orthorhombic BiAlO$_3$ (space group Pcca) | DFT-HSE06 | magnetic moment per atom: 0.00 μB per atom
monoclinic Hf$_3$Cu$_4$Sn$_4$ (space group Cm) | DFT-r2SCAN | magnetic moment per atom: 0.00 μB per atom
monoclinic HfGeO$_4$ (space group C2) | HSEsol | magnetic moment per atom: 0.00 μB per atom
tetragonal Zn$_4$PS$_2$Br (space group I$\bar{4}$2m) | DFT-r2SCAN | magnetic moment per atom: 0.00 μB per atom
cubic Rh$_2$FeGa (space group Fm$\bar{3}$m) | DFT-r2SCAN | magnetic moment per atom: 1.12 μB per atom
WRu7 (space group P-6m2) | DFT-r2SCAN | magnetic moment per atom: 0.00 μB per atom
tetragonal Ti$_4$NiHg$_4$ (space group I4/mmm) | DFT-r2SCAN | magnetic moment per atom: 0.00 μB per atom
Cs4La3YSe8 (space group R-3m) | DFT-r2SCAN | magnetic moment per atom: 0.00 μB per atom
tetragonal Y$_2$TeO$_6$ (space group P4$_2$/mnm) | DFT-HSE06 | magnetic moment per atom: 0.00 μB per atom
orthorhombic PdSbO$_4$ (space group P2$_1$2$_1$2) | DFT-r2SCAN | magnetic moment per atom: 0.00 μB per atom
K2AgCu2SeS2 (space group Cmcm) | r2SCAN+rVV10 | magnetic moment per atom: 0.00 μB per atom
tetragonal InBN$_2$ (space group I$\bar{4}$2d) | DFT-r2SCAN | magnetic moment per atom: 0.00 μB per atom
monoclinic Mg$_2$Hg$_2$TeSe$_3$ (space group C2) | r2SCAN+rVV10 | magnetic moment per atom: 0.00 μB per atom
orthorhombic LaO(O$_3$) (space group Pcca) | DFT-r2SCAN (remark: the magnetic order is undecided) | magnetic moment per atom: 0.20 μB per atom
tetragonal ZrSiAs (space group P4/nmm) | DFT-r2SCAN | magnetic moment per atom: 0.00 μB per atom
triclinic Pb$_7$PdCr$_8$O$_{32}$ (space group P1) | DFT-r2SCAN | magnetic moment per atom: 0.00 μB per atom